Q: What does PBEsol give for Mn$_\text{Rh}$ in Ca2 Pd1 Rh1 Sn4 (#38) (1 in 4)?
A: The electronic density of states near the Fermi level (within about 0.4 eV) is 0.435 states/eV per atom, the spin polarization near E$_F$ is -13.01 %, the cell spin magnetic moment is 2.872 μ_B and the maximum site-projected spin moment is 3.059 μ_B.

Task: estimate the PET-OMat-S+D3(BJ) (machine-learned potential) result for Ge1 Se12 Sn5 (#5).
Answer: transverse wave speed c$_T$ in a polycrystalline solid 1.340 km s⁻¹ and elastic-constant Debye temperature T$_D$ 138.3 K

Q: What does HISS give for the (100) surface of CaIn2Ga2 (I4/mmm) (6.8 Å film)?
A: The calculated E$_g$ is 0.0 eV.

Q: What does HISS give for a thin (0001)-oriented layer of Cr1 Cu3 Pd3 (about 11 Å thick (on the ordered crystal's own axes), with Mn for the outermost Cr)?
A: The vacuum work function is 4.8 eV.

Q: What does BEEF-vdW give for Mn2 S4 Ti1 (010) (#12) (8.2 Å film)?
A: The total magnetic moment per atom is 1.0 μB per atom.

Task: estimate the r2SCAN result for neutral V$_\text{Ge}$ (site 1 of 2) in C5 Ge2 Si5 Sn2 (#160) (42-atom cell).
Answer: average outward displacement of the defect's nearest neighbors -0.358 Å and max. displacement of host atoms 0.483 Å

Q: What does LDA give for Au1 Hf4 Ir1 (110) (#123) (4.6 Å film)?
A: The electronic density of states near the Fermi level (within about 0.2 eV) is 1.102 states/eV per atom.

Task: estimate the r2SCAN result for Cs2 I3 Rb1 (100) (#71) (8.0 Å film).
Answer: electron affinity (EA) 1.3 eV

Task: estimate the HSE06 result for Al3 As3 Ga2 Sb2 (100) (#119) (8.3 Å film).
Answer: electron affinity (EA) 3.9 eV

Q: What does MACE-MPA-0 (machine-learned potential) give for Lu$_\text{Y}$ in Cu1 Mg3 Si2 Y3 (#189) (1 in 9)?
A: The ΔE$_{sub}$ is 0.2 eV.

Task: estimate the HSE06 result for Au3 Pt12 V1 (#123).
Answer: electronic density of states near the Fermi level (within about 0.4 eV) 0.750 states/eV per atom

Task: estimate the r2SCAN result for neutral As$_\text{Sc}$ in As1 Ca1 O1 Sc1 (#51) (32-atom cell, from the pure elements).
Answer: formation energy 5.4 eV

Q: What does r²SCAN+rVV10 give for Sc$_\text{Mo}$ in 2H-MoTe$_2$ (1 in 8) (remark: doubtful: the moment doesn't fit the electron count, so bands are partly filled on this k-mesh)?
A: The cell spin magnetic moment is 2.874 μ_B and the maximum site-projected spin moment is 0.750 μ_B.

Task: estimate the r2SCAN result for neutral Ni$_\text{Co}$ (next to 5 Si and 3 Ti) in Co2 Ni1 Si5 Ti1 (#156) (36-atom cell).
Answer: electronic density of states near the Fermi level (within about 0.4 eV) 0.349 states/eV per atom

Q: What does GW (G0W0 from PBEsol) give for neutral Si$_\text{Ge}$ (site 5 of 5) in Ge5 N8 Si1 (#6) (28-atom cell)?
A: The calculated largest E$_g$ near the Fermi energy is 4.186 eV and the calculated energy gap between occupied and unoccupied states is 4.186 eV.

Q: What does r2SCAN give for Ga4 Ni1 Ti5 (101) (#123) (11.0 Å film)?
A: The vacuum work function is 4.1 eV.

Q: What does vdW-DF-cx give for Ga$_\text{Si}$ (next to 5 Ni, 2 Pd and 2 Pt) in Ni5 Pd2 Pt1 Si4 (#6) (1 in 8) (remark: doubtful: it includes the strain energy of another functional's geometry)?
A: The ΔE$_{sub}$ is 0.3 eV.

Q: What does PBEsol give for neutral V$_\text{Ga}$ in Ga2 Sn1 Sr5 (#69) (32-atom cell, from the pure elements)?
A: The formation energy is 1.2 eV.

Q: What does MS-PBEl give for Pt$_\text{Pd}$ (site 4 of 5) in Fe1 Pd14 Ta1 (#123) (1 in 28)?
A: The electronic density of states near the Fermi level (within about 0.4 eV) is 0.968 states/eV per atom, the spin polarization near E$_F$ is -9.90 %, the cell spin magnetic moment is 9.316 μ_B and the maximum site-projected spin moment is 3.471 μ_B.

Task: estimate the HSE12s result for Pb substituting for Ag in Ba5Ag2Sn (Fmmm) (1 in 8).
Answer: electronic density of states near the Fermi level (within about 0.4 eV) 0.818 states/eV per atom

Q: What does HSE06 give for neutral V$_\text{O}$ (next to 1 Cd and 3 Zn) in Cd1 O6 Zn5 (#21) (24-atom cell, from the pure elements) (remark: doubtful: it includes the strain energy of another functional's geometry)?
A: The formation energy is 3.3 eV.

Q: What does r2SCAN give for Pb5 Sr1 Te6 (#162)?
A: The directional harmonic mean hole mass ⟨1/m$_h$*⟩⁻¹ is 0.247 mₑ, the Hill-averaged shear modulus G$_H$ is 20.53 GPa, the polycrystalline Young's modulus (Hill) is 52.58 GPa, the enthalpy of mixing ΔH$_{mix}$ from the P63/mmc end members SrTe and PbTe is 1.974 meV/atom, the Poisson's ratio from the Hill-averaged bulk and shear moduli is 0.280 and the isotropic aggregate V$_P$ is 3.041 km s⁻¹.

Q: What does SevenNet-0 (machine-learned potential) give for Al2 As4 In3 P1 (#44)?
A: The Hill-averaged shear modulus G$_H$ is 22.64 GPa, the polycrystalline Young's modulus (Hill) is 59.49 GPa, the Poisson's ratio from the Hill-averaged bulk and shear moduli is 0.314, the hardness (Vickers, empirical estimate) is 3.418 GPa, the isotropic aggregate V$_P$ is 4.265 km s⁻¹ and the transverse wave speed c$_T$ in a polycrystalline solid is 2.220 km s⁻¹.

Task: estimate the LDA result for Cu1 Ga1 Y2 (110) (#225) (12.3 Å film) (remark: doubtful: it includes the strain energy of another functional's geometry).
Answer: surface energy per unit area 1.2 J m⁻²